Computed values

Within r²SCAN, Nb6FeRh (Pm-3) is found to have a cell parameter a of 5.103 Å.
FePdNi (P-6m2) was studied in r2SCAN+rVV10, where its magnetic moment per atom equals 1.36 μ_B/atom.
The (001) surface plane of Ba2O4Sc (I4/mmm) (6.6 Å film) was studied in OFR2, where its vacuum work function equals 3.93 eV.
The (110) surface plane of NiPtZn3 (C2/c) (8.2 Å film) was studied in HSE06, where its vacuum work function equals 4.37 eV.